Compound & Functional & Shortest interfacial C–Ir bond, adsorbate C to surface Ir [angstrom] & Shortest interfacial H–Ir bond, adsorbate H to surface Ir [angstrom] & d$_{max}$(C-C) within the adsorbate [angstrom] & Intramolecular C–H bond length of the adsorbed species [angstrom] \\
\hline
cyclo[CH$_{2}$CH$_{2}$CH$_{2}$CHCHCH](ads) on Ir(100) & rev-vdW-DF2 & 2.14 & 1.98 & 1.53 & 1.15 \\